| crystal | symmetry | system | functional | remark | formation energy E_f [eV] |
|---|---|---|---|---|---|
| Ga5AlN6 | Cm | neutral Ga monovacancy (site 4 of 5), 36-site supercell, all Δμ = 0 relative to the elemental phases | PBE | doubtful: it includes the strain energy of another functional's geometry | 7.35 |
| GaAlO3 | R32 | neutral O vacancy (site 2 of 2), 40-atom cell, from the pure elements | MACE-MPA-0 (machine-learned potential) | - | 5.45 |